First-principles data

1. IrPdHf2 (Fm-3m), at the lattice parameters of Hf2MnIr: r2SCAN-L (remark: doubtful) mean magnitude of the group velocity on the Fermi surface 5.170 10⁵ m/s
2. Ta2ZrN3 (P-62c): r2SCAN-L DOS within ~0.4 eV of E_F 0.253 states/eV per atom
3. B7P2As3Sb2 (R3m), (11-20)-plane biaxial strain: +2.4%: PET-MAD-S 1.6 (machine-learned potential) volume per atom 14.9 Å³ per atom
4. BaSrScAsO6 (F-43m): r2SCAN formation enthalpy -2.85 eV/atom